Calculated properties

formula	space group	system	method	electronic DOS in a window of about ±0.4 eV centered on the Fermi energy [states/eV per atom]
Sn<sub>2</sub>Pd<sub>9</sub>Hf	P4/mmm	Al dopant on a Sn site, 1 of 4 replaced	PBEsol	0.379